Calculated properties

When ethylenediamine-mediated hydrolysis of the organosilicate low-k model compound Si(OSiH$_3$)$_2$(CH$_3$)–OSiH$_3$ at its Si–O bond in aqueous medium (explicit solvation by 3 further H2O, 1 mol dm⁻³ etchant, by an associative mechanism) is calculated with LC-ωPBE-D3(BJ)/SMD//B3LYP-D4 (remark: this method missed its lab check), the effective activation Gibbs energy at 25 °C (maximum rise above the lowest preceding minimum, reactants included) is 62.6 kJ mol⁻¹ and the log10 of the pseudo-first-order Eyring rate constant per bond in s⁻¹ at 25 °C and 1 mol/L etchant is 1.8.

When Si–Si bond cleavage in the SiGe cluster model SiH(GeH$_3$)(SiH$_3$)-SiH$_3$ by HF$_2$⁻ in aqueous solution (1 M etchant, 3 more waters treated explicitly, direct channel with no intermediate adduct, distinct from the lowest-lying path found) is calculated with ωB97M-V/SMD//B3LYP-D4 (remark: this method missed its lab check), the effective activation Gibbs energy at 25 °C (maximum rise above the lowest preceding minimum, reactants included) is 133.1 kJ mol⁻¹.

We ran ωB97M-V/SMD//B3LYP-D4 on the aqueous cleavage of the Si-O bond of SiF3-OSi(OH)3 (a cluster model of SiO2) by NH2O⁻ (3 further explicit waters, etchant at 1 mol/L, an alternative to the lowest path found, associative path) (remark: this method missed its lab check) and found that its effective activation Gibbs energy at 25 °C (maximum rise above the lowest preceding minimum, reactants included) is 54.0 kJ mol⁻¹.

When the aqueous cleavage of the Si-F bond of Si(OSiH3)3-F (a cluster model of fluorinated SiO2) by acid hydrolysis with H3O⁺ (explicit solvation by 3 further H2O, 1 mol dm⁻³ etchant, by an associative mechanism) is calculated with LC-ωPBE-D3(BJ)/SMD//B3LYP-D4 (remark: this method missed its lab check; probably too high, as the hydronium must stay beside the bond), the effective activation Gibbs energy at 25 °C (maximum rise above the lowest preceding minimum, reactants included) is 107.2 kJ mol⁻¹ and the log10 of the pseudo-first-order Eyring rate constant per bond in s⁻¹ at 25 °C and 1 mol/L etchant is -6.0.

We ran PBE0-D3(BJ)/SMD//B3LYP-D4 on the aqueous cleavage of the B-O bond of [B(OH)F2-OSiH3]⁻ (a cluster model of borosilicate glass) by acid hydrolysis with H3O⁺ (explicit solvation by 3 extra waters, 1 molar etchant, dissociative channel) (remark: this method missed its lab check; rough, as its top isn't a saddle) and found that its effective activation Gibbs energy at 25 °C (maximum rise above the lowest preceding minimum, reactants included) is 53.1 kJ mol⁻¹ and its log10 of the pseudo-first-order Eyring rate constant per bond in s⁻¹ at 25 °C and 1 mol/L etchant is 3.5.

We ran ωB97M-V/SMD//B3LYP-D4 on Si–H bond scission by HCl(aq) in the SiH(SiH$_3$)$_2$–H cluster model of Si (3 additional explicit water molecules, 1 M preassociated etchant, direct pathway without adduct formation) (remark: this method missed its lab check) and found that its effective activation Gibbs energy at 25 °C (maximum rise above the lowest preceding minimum, reactants included) is 106.0 kJ mol⁻¹ and its base-10 logarithm of the per-bond Eyring rate in s⁻¹ at 25 °C and a pre-associated etchant concentration of 1 mol L⁻¹ is -5.8.

When the reaction in which the F⁻ anion, accompanied by the NH$_4$⁺ cation, splits the Si–O bond of Si(CH$_3$)$_3$–OSiH$_3$ (a cluster model of a low-dielectric-constant organosilicate) in water (with 3 additional explicit waters, etchant as a preformed complex at 1 M, direct adduct-free alternative to the lowest pathway located) is calculated with LC-ωPBE-D3(BJ)/SMD//B3LYP-D4 (remark: this method missed its lab check), the effective activation Gibbs energy at 25 °C (maximum rise above the lowest preceding minimum, reactants included) is 92.0 kJ mol⁻¹.

We ran r2SCAN-D4/SMD//B3LYP-D4 on the aqueous cleavage of the Si-O bond of Si(OSiH3)(OH)2-OSiH3 (a cluster model of SiO2) by water (3 further explicit waters, in pure water, an alternative to the lowest path found, associative path) (remark: this method missed its lab check) and found that its effective activation Gibbs energy at 25 °C (maximum rise above the lowest preceding minimum, reactants included) is 77.9 kJ mol⁻¹.